r2SCAN+rVV10 run on alpha-cristobalite SiO₂ (101) surface carrying 4.9 × 10¹⁴ single silanols/cm², band of the O-H stretch of hydrogen-bonded OH bonded to Si (one mode per cell) at the reacting site before the step O-HfCl3* + H2S → O-HfCl2(SH)* + HCl (earlier: HfCl4 binds at O-H and loses Cl as HCl), supercell cross-section 1.6 nm² (remark: such values missed their lab check in r2SCAN+rVV10) finished: vibrational frequency in the harmonic approximation = 3634 cm-1, harmonic wavenumber with deuterium substituted for hydrogen = 2647 cm-1
HSE06 at r2SCAN's lattice run on ferroelectric orthorhombic hafnium dioxide, N_O-La_Hf pair, charge +2, at a 3-fold site of O, C1 symmetry, local vibrational mode: the only one, mainly a stretch of O-N (remark: its lab check passed, but had no case like this) finished: vibrational frequency in the harmonic approximation = 996 cm-1
r2SCAN+rVV10 run on amorphous InGaZnO₄ with 6.9 OH/nm², band of the Ga-O stretch of OH bonded to Ga (the higher in wavenumber of 2 such; one mode per cell) at the reacting site before the step O-H* + MoO2Cl2 → O-MoO2Cl* + HCl, supercell cross-section 1.2 nm² (remark: such values missed their lab check in r2SCAN+rVV10; one small patch, and a learned potential made the glass) finished: vibrational frequency in the harmonic approximation = 683 cm-1, harmonic wavenumber with deuterium substituted for hydrogen = 668 cm-1
r2SCAN+rVV10 run on Ir(111) surface with a (2×2) overlayer of O in fcc hollows at 0.25 ML coverage, band of the bend of CH bonded to two C and Ru (mixed with the C-C stretch of CH bonded to two C and Ru; the highest in wavenumber of 6 such; 2 modes per cell) at the reacting site after the step RuCp2 → Ru(C5H5)* + C5H5*, supercell cross-section 1.0 nm² (remark: such values missed their lab check in r2SCAN+rVV10; the product may have lower forms) finished: harmonic freq. (intensity-weighted avg.) = 1433 cm-1, harmonic wavenumber with deuterium substituted for hydrogen = 1313 cm-1